formula	space group	system	functional	remark	result
Cd4Mg4S5Se3	R3m, No. 160	-	PET-OMat-S (machine-learned potential)	-	formation energy -0.98 eV/atom
Hf2ZrBa3O9	P4/mmm, No. 123	-	vdW-DF2	doubtful: it includes the strain energy of another functional's geometry	formation energy -3.75 eV/atom
SnSiO4	C2/m, No. 12	(100) biaxial strain, ε = -2%	LDA	-	electron effective mass 0.54 m_e
WNb	I41/amd, No. 141	-	GGA-PBE	-	volume 16.9 Å³/atom